Within DFT-r2SCAN, CaSn(PO<sub>4</sub>)<sub>2</sub> in C2/m is found to have a band gap pressure coefficient of 66.1 meV/GPa, a computed volume deformation potential of the band gap a<sub>V</sub> of -4.51 eV, a computed slope of the minimum direct gap vs. ln(V/V<sub>0</sub>) of -4.46 eV and a K of 68.2 GPa.
Ba<sub>2</sub>Zn<sub>2</sub>As<sub>2</sub>O in C2/m was studied in DFT-r2SCAN, where its band gap pressure coefficient equals -10.7 meV/GPa, its computed volume deformation potential of the band gap a<sub>V</sub> equals 0.59 eV, its computed slope of the minimum direct gap vs. ln(V/V<sub>0</sub>) equals 0.20 eV and its K equals 55.3 GPa.
Within r2SCAN+rVV10, In<sub>2</sub>SnTe in I-42d is found to have a band gap pressure coefficient of 140 meV/GPa, a computed volume deformation potential of the band gap a<sub>V</sub> of -5.38 eV, a computed slope of the minimum direct gap vs. ln(V/V<sub>0</sub>) of -5.38 eV and a K of 38.5 GPa.
SrAg<sub>2</sub>GeS<sub>4</sub> in I222 was studied in DFT-r2SCAN, where its band gap pressure coefficient equals -18.1 meV/GPa, its computed volume deformation potential of the band gap a<sub>V</sub> equals 0.81 eV, its computed slope of the minimum direct gap vs. ln(V/V<sub>0</sub>) equals 1.71 eV and its K equals 45.0 GPa.
Within DFT-r2SCAN, Pr<sub>6</sub>N<sub>3</sub>S<sub>4</sub>Br in Pnma (remark: 4f levels left out) is found to have a band gap pressure coefficient of -5.3 meV/GPa, a computed volume deformation potential of the band gap a<sub>V</sub> of 0.40 eV, a computed slope of the minimum direct gap vs. ln(V/V<sub>0</sub>) of 0.06 eV and a K of 75.6 GPa.
Sr<sub>2</sub>Co(SeO<sub>3</sub>)<sub>2</sub>Cl<sub>2</sub> in P2<sub>1</sub>/c was studied in r2SCAN+U, where its band gap pressure coefficient equals -3.5 meV/GPa, its computed volume deformation potential of the band gap a<sub>V</sub> equals 0.20 eV, its computed slope of the minimum direct gap vs. ln(V/V<sub>0</sub>) equals 0.00 eV, its d(log moment)/d(log volume) equals -0.01 and its K equals 58.2 GPa.
Ba<sub>2</sub>ZnSnS<sub>5</sub> in Cmc2<sub>1</sub> was studied in r2SCAN+rVV10, where its band gap pressure coefficient equals -19.8 meV/GPa, its computed volume deformation potential of the band gap a<sub>V</sub> equals 0.89 eV, its computed slope of the minimum direct gap vs. ln(V/V<sub>0</sub>) equals 0.89 eV and its K equals 45.2 GPa.
Within DFT-r2SCAN, perovskite caesium calcium hydride in Pm-3m is found to have a band gap pressure coefficient of -40.7 meV/GPa, a computed volume deformation potential of the band gap a<sub>V</sub> of 1.01 eV, a computed slope of the minimum direct gap vs. ln(V/V<sub>0</sub>) of 1.01 eV and a K of 24.8 GPa.
LuSBr in Pmmn was studied in r2SCAN+rVV10, where its band gap pressure coefficient equals -99.1 meV/GPa, its computed volume deformation potential of the band gap a<sub>V</sub> equals 1.84 eV, its computed slope of the minimum direct gap vs. ln(V/V<sub>0</sub>) equals 1.84 eV and its K equals 18.5 GPa.
Within DFT-r2SCAN, dolomite-type barium titanium borate is found to have a band gap pressure coefficient of 10.5 meV/GPa, a computed volume deformation potential of the band gap a<sub>V</sub> of -0.91 eV, a computed slope of the minimum direct gap vs. ln(V/V<sub>0</sub>) of -0.53 eV and a K of 86.4 GPa.
Within r2SCAN+U, La3CuCo2O9 in P-3c1 is found to have a band gap pressure coefficient of -4.1 meV/GPa, a computed volume deformation potential of the band gap a<sub>V</sub> of 0.70 eV, a computed slope of the minimum direct gap vs. ln(V/V<sub>0</sub>) of -0.23 eV, a d(log moment)/d(log volume) of 0.90 and a K of 171 GPa.
MgTaVO<sub>6</sub> in P4<sub>2</sub>nm was studied in DFT-r2SCAN, where its band gap pressure coefficient equals 9.3 meV/GPa, its computed volume deformation potential of the band gap a<sub>V</sub> equals -1.80 eV, its computed slope of the minimum direct gap vs. ln(V/V<sub>0</sub>) equals -2.32 eV and its K equals 193 GPa.
rubidium fluoroberyllate (Rb<sub>2</sub>BeF<sub>4</sub>) in Pnma was studied in DFT-r2SCAN, where its band gap pressure coefficient equals 201 meV/GPa, its computed volume deformation potential of the band gap a<sub>V</sub> equals -6.50 eV, its computed slope of the minimum direct gap vs. ln(V/V<sub>0</sub>) equals -6.50 eV and its K equals 32.4 GPa.
MgBe2As2 in P-3m1 was studied in DFT-r2SCAN, where its band gap pressure coefficient equals -13.3 meV/GPa, its computed volume deformation potential of the band gap a<sub>V</sub> equals 1.08 eV, its computed slope of the minimum direct gap vs. ln(V/V<sub>0</sub>) equals -3.16 eV and its K equals 81.8 GPa.
Sr<sub>3</sub>Mn<sub>2</sub>Cu<sub>2</sub>As<sub>4</sub> in P-3m1 was studied in DFT-r2SCAN, where its band gap pressure coefficient equals -34.0 meV/GPa, its computed volume deformation potential of the band gap a<sub>V</sub> equals 2.04 eV, its computed slope of the minimum direct gap vs. ln(V/V<sub>0</sub>) equals -4.76 eV, its d(log moment)/d(log volume) equals 0.24 and its K equals 60.0 GPa.
Within r2SCAN+rVV10, HfF<sub>4</sub>·3H<sub>2</sub>O in P2<sub>1</sub>/c is found to have a band gap pressure coefficient of -59.8 meV/GPa, a computed volume deformation potential of the band gap a<sub>V</sub> of 1.62 eV, a computed slope of the minimum direct gap vs. ln(V/V<sub>0</sub>) of 1.83 eV and a K of 27.2 GPa.
Within DFT-r2SCAN, CsC<sub>10</sub> in Im-3 is found to have a band gap pressure coefficient of -34.8 meV/GPa, a computed volume deformation potential of the band gap a<sub>V</sub> of 1.05 eV, a computed slope of the minimum direct gap vs. ln(V/V<sub>0</sub>) of 1.06 eV and a K of 30.3 GPa.
Within DFT-r2SCAN, SrBiO2Cl in Cmcm is found to have a band gap pressure coefficient of 12.1 meV/GPa, a computed volume deformation potential of the band gap a<sub>V</sub> of -0.50 eV, a computed slope of the minimum direct gap vs. ln(V/V<sub>0</sub>) of -2.02 eV and a K of 41.7 GPa.
Within DFT-r2SCAN, Rb3YF6 in Fm-3m is found to have a band gap pressure coefficient of 61.3 meV/GPa, a computed volume deformation potential of the band gap a<sub>V</sub> of -1.98 eV, a computed slope of the minimum direct gap vs. ln(V/V<sub>0</sub>) of -2.13 eV and a K of 32.4 GPa.
Within r2SCAN+U, TiNiTeO6 in P-31c, #163 is found to have a band gap pressure coefficient of -1.9 meV/GPa, a computed volume deformation potential of the band gap a<sub>V</sub> of 0.27 eV, a computed slope of the minimum direct gap vs. ln(V/V<sub>0</sub>) of -0.23 eV, a d(log moment)/d(log volume) of 0.00 and a K of 142 GPa.
Within DFT-r2SCAN, AgBi3S5 in C2/m is found to have a band gap pressure coefficient of -28.0 meV/GPa, a computed volume deformation potential of the band gap a<sub>V</sub> of 1.16 eV, a computed slope of the minimum direct gap vs. ln(V/V<sub>0</sub>) of 1.08 eV and a K of 41.5 GPa.
Hf<sub>2</sub>N<sub>2</sub>Te in Immm was studied in DFT-r2SCAN, where its band gap pressure coefficient equals 29.4 meV/GPa, its computed volume deformation potential of the band gap a<sub>V</sub> equals -3.59 eV, its computed slope of the minimum direct gap vs. ln(V/V<sub>0</sub>) equals -2.64 eV and its K equals 122 GPa.
Within r2SCAN+U, ZnNiMnO<sub>4</sub> in P4<sub>1</sub>22 is found to have a band gap pressure coefficient of 6.5 meV/GPa, a computed volume deformation potential of the band gap a<sub>V</sub> of -1.25 eV, a computed slope of the minimum direct gap vs. ln(V/V<sub>0</sub>) of -2.29 eV, a d(log moment)/d(log volume) of 0.44 and a K of 191 GPa.
Within r2SCAN+rVV10, SrCaZnSbAs in Cmc2<sub>1</sub> is found to have a band gap pressure coefficient of 44.6 meV/GPa, a computed volume deformation potential of the band gap a<sub>V</sub> of -2.04 eV, a computed slope of the minimum direct gap vs. ln(V/V<sub>0</sub>) of -2.04 eV and a K of 45.6 GPa.
Within r2SCAN+rVV10, C4H10Hg2O6P2 in P21/c is found to have a band gap pressure coefficient of 37.6 meV/GPa, a computed volume deformation potential of the band gap a<sub>V</sub> of -1.10 eV, a computed slope of the minimum direct gap vs. ln(V/V<sub>0</sub>) of -0.62 eV and a K of 29.2 GPa.
RbPbAs in P63mc was studied in r2SCAN+rVV10, where its band gap pressure coefficient equals 23.0 meV/GPa, its computed volume deformation potential of the band gap a<sub>V</sub> equals -0.58 eV, its computed slope of the minimum direct gap vs. ln(V/V<sub>0</sub>) equals -0.47 eV and its K equals 25.3 GPa.
Within DFT-r2SCAN, Sr<sub>2</sub>BiGaO<sub>6</sub> in I4/m is found to have a band gap pressure coefficient of 44.0 meV/GPa, a computed volume deformation potential of the band gap a<sub>V</sub> of -6.42 eV, a computed slope of the minimum direct gap vs. ln(V/V<sub>0</sub>) of -6.82 eV and a K of 146 GPa.
Within r2SCAN+rVV10, C22H16N2 in P-1 is found to have a band gap pressure coefficient of -138 meV/GPa, a computed volume deformation potential of the band gap a<sub>V</sub> of 1.45 eV, a computed slope of the minimum direct gap vs. ln(V/V<sub>0</sub>) of 0.87 eV and a K of 10.5 GPa.
Tl<sub>2</sub>Ni(H<sub>2</sub>P<sub>2</sub>O<sub>7</sub>)<sub>2</sub>·2H<sub>2</sub>O in P-1 was studied in r2SCAN+U+rVV10, where its band gap pressure coefficient equals 25.2 meV/GPa, its computed volume deformation potential of the band gap a<sub>V</sub> equals -0.57 eV, its d(log moment)/d(log volume) equals -0.01 and its K equals 22.8 GPa.
lithium perchlorate (LiClO<sub>4</sub>) in Pnma was studied in DFT-r2SCAN, where its band gap pressure coefficient equals 96.4 meV/GPa, its computed volume deformation potential of the band gap a<sub>V</sub> equals -2.78 eV, its computed slope of the minimum direct gap vs. ln(V/V<sub>0</sub>) equals -3.38 eV and its K equals 28.8 GPa.
KPt<sub>2</sub>S<sub>3</sub> in R-3m was studied in DFT-r2SCAN, where its band gap pressure coefficient equals -42.8 meV/GPa, its computed volume deformation potential of the band gap a<sub>V</sub> equals 1.36 eV, its computed slope of the minimum direct gap vs. ln(V/V<sub>0</sub>) equals 1.38 eV and its K equals 31.8 GPa.
Within DFT-r2SCAN, KAsO3 in P-1 is found to have a band gap pressure coefficient of 24.7 meV/GPa, a computed volume deformation potential of the band gap a<sub>V</sub> of -0.56 eV, a computed slope of the minimum direct gap vs. ln(V/V<sub>0</sub>) of -0.56 eV and a K of 22.6 GPa.